First-principles data

Ca-substituted m-phase Hf0.75Zr0.25O2 (P21/c) with a Ca cation fraction of 3.12% and a compensating O-vacancy fraction of 1.56%, stress-free, one quasi-random Hf23Zr8CaO63 cell
functional: HSE06
remark: not checked against measurements
shortest lattice parameter of the pseudocubic cell: 5.143 Å
intermediate pseudocubic lattice constant: 5.186 Å
largest pseudocubic lattice parameter: 5.315 Å

P21/c-phase ZrO2 with 6.25% of cation sites La, 6.25% of cation sites Sc and 3.12% of O sites vacant to compensate charge, stress-free, one quasi-random Zr28La2Sc2O62 cell
functional: r2SCAN
remark: not checked against measurements
shortest lattice parameter of the pseudocubic cell: 5.189 Å
intermediate pseudocubic lattice constant: 5.240 Å
largest pseudocubic lattice parameter: 5.331 Å

tetragonal (P42/nmc) HfO2 with Sr on 3.12% of the cation sites and Ta on 6.25% of the cation sites, stress-free, one quasi-random Hf29Ta2SrO64 cell
functional: r2SCAN
remark: not checked against measurements; the tetragonal cell is distorted, and is tetragonal only on average
shortest lattice parameter of the pseudocubic cell: 5.097 Å
intermediate pseudocubic lattice constant: 5.099 Å
largest pseudocubic lattice parameter: 5.160 Å

Hf0.75Zr0.25O2 (Pbcn, SG 60) with barium at 3.12% of cation sites, charge neutrality being kept by oxygen vacancies at 1.56% of oxygen sites, stress-free, one quasi-random Hf23Zr8BaO63 cell
functional: PBEsol
remark: not checked against measurements
shortest lattice parameter of the pseudocubic cell: 4.956 Å
intermediate pseudocubic lattice constant: 5.207 Å
largest pseudocubic lattice parameter: 5.675 Å

yttrium-doped HfO2, antipolar orthorhombic phase (Pbca), 6.25% of cation sites doped, 1.56% of oxygen sites vacant as compensation, clamped to the polar phase's (111) plane at +1% biaxial strain, in its own lowest orientation, one quasi-random Hf30Y2O63 cell
functional: LDA
remark: not checked against measurements
shortest lattice parameter of the pseudocubic cell: 5.019 Å
intermediate pseudocubic lattice constant: 5.041 Å
largest pseudocubic lattice parameter: 5.199 Å

monoclinic ZrO2 of space group P21/c doped with Y at a 3.12% cation-site fraction and H at a 1.56% anion-site fraction, stress-free, one quasi-random Zr31YO63H cell
functional: PBEsol
remark: not checked against measurements
shortest lattice parameter of the pseudocubic cell: 5.139 Å
intermediate pseudocubic lattice constant: 5.210 Å
largest pseudocubic lattice parameter: 5.305 Å

polar orthorhombic (Pca21) Hf0.5Zr0.5O2 with Gd on 12.5% of the cation sites and compensating vacancies on 3.12% of the O sites, clamped to the polar phase's (111) plane at 0% biaxial strain, in its own lowest orientation, one quasi-random Hf14Zr14Gd4O62 cell
functional: r2SCAN+rVV10
remark: not checked against measurements
shortest lattice parameter of the pseudocubic cell: 5.095 Å
intermediate pseudocubic lattice constant: 5.145 Å
largest pseudocubic lattice parameter: 5.261 Å

polar orthorhombic (Pca21) ZrO2 with Ti on 12.5% of the cation sites, clamped to the polar phase's (111) plane at -2% biaxial strain, in its own lowest orientation, one quasi-random Zr28Ti4O64 cell
functional: LDA
remark: not checked against measurements
shortest lattice parameter of the pseudocubic cell: 4.943 Å
intermediate pseudocubic lattice constant: 4.955 Å
largest pseudocubic lattice parameter: 5.140 Å

antipolar orthorhombic (Pbca) HfO2 with Y on 6.25% of the cation sites and Ta on 6.25% of the cation sites, clamped to the polar phase's (001) plane at -2% biaxial strain, in its own lowest orientation, one quasi-random Hf28Y2Ta2O64 cell
functional: LDA
remark: not checked against measurements
shortest lattice parameter of the pseudocubic cell: 4.889 Å
intermediate pseudocubic lattice constant: 5.085 Å
largest pseudocubic lattice parameter: 5.187 Å

monoclinic (P21/c) Hf0.5Zr0.5O2 with Si on 3.12% of the cation sites and Ce on 3.12% of the cation sites, stress-free, one quasi-random Hf15Zr15SiCeO64 cell
functional: r2SCAN+rVV10
remark: not checked against measurements
shortest lattice parameter of the pseudocubic cell: 5.147 Å
intermediate pseudocubic lattice constant: 5.168 Å
largest pseudocubic lattice parameter: 5.341 Å

polar orthorhombic (Pca21) Hf0.5Zr0.5O2 with Er on 6.25% of the cation sites and compensating vacancies on 1.56% of the O sites, clamped to the polar phase's (111) plane at +2% biaxial strain, in its own lowest orientation, one quasi-random Hf15Zr15Er2O63 cell
functional: r2SCAN
remark: not checked against measurements
shortest lattice parameter of the pseudocubic cell: 5.110 Å
intermediate pseudocubic lattice constant: 5.138 Å
largest pseudocubic lattice parameter: 5.318 Å

tetragonal (P42/nmc) ZrO2 with Pr on 12.5% of the cation sites and compensating vacancies on 3.12% of the O sites, stress-free, one quasi-random Zr28Pr4O62 cell
functional: PBEsol
remark: not checked against measurements
shortest lattice parameter of the pseudocubic cell: 5.137 Å
intermediate pseudocubic lattice constant: 5.140 Å
largest pseudocubic lattice parameter: 5.173 Å

m-phase HfO2 (P21/c) containing barium at 6.25% and tantalum at 12.5% of all cations, stress-free, one quasi-random Hf26Ta4Ba2O64 cell
functional: PBEsol
remark: not checked against measurements
shortest lattice parameter of the pseudocubic cell: 5.154 Å
intermediate pseudocubic lattice constant: 5.192 Å
largest pseudocubic lattice parameter: 5.301 Å

La-substituted m-phase HfO2 (P21/c) with a La cation fraction of 12.5% and a compensating O-vacancy fraction of 3.12%, clamped to the polar phase's (001) plane at +2% biaxial strain, in its own lowest orientation, one quasi-random Hf28La4O62 cell
functional: LDA
remark: not checked against measurements
shortest lattice parameter of the pseudocubic cell: 5.144 Å
intermediate pseudocubic lattice constant: 5.150 Å
largest pseudocubic lattice parameter: 5.315 Å

polar orthorhombic (Pca21) ZrO2 with In on 6.25% of the cation sites and compensating vacancies on 1.56% of the O sites, clamped to the polar phase's (111) plane at 0% biaxial strain, in its own lowest orientation, one quasi-random Zr30In2O63 cell
functional: r2SCAN
remark: not checked against measurements
shortest lattice parameter of the pseudocubic cell: 5.080 Å
intermediate pseudocubic lattice constant: 5.109 Å
largest pseudocubic lattice parameter: 5.293 Å

antipolar orthorhombic (Pbca) ZrO2 with La on 6.25% of the cation sites and W on 3.12% of the cation sites, stress-free, one quasi-random Zr29La2WO64 cell
functional: r2SCAN+rVV10
remark: not checked against measurements
shortest lattice parameter of the pseudocubic cell: 5.071 Å
intermediate pseudocubic lattice constant: 5.118 Å
largest pseudocubic lattice parameter: 5.282 Å